First-principles data

| formula | symmetry | case | functional | computed E_gap [eV] |
|---|---|---|---|---|
| rhombohedral ordered AlP0.75As0.25 | R3m | 6 GPa | DFT (r2SCAN) | 1.52 |
| trigonal Zn4Mg2Se5Te | P3m1 | - | hybrid DFT (HSE06) | 1.64 |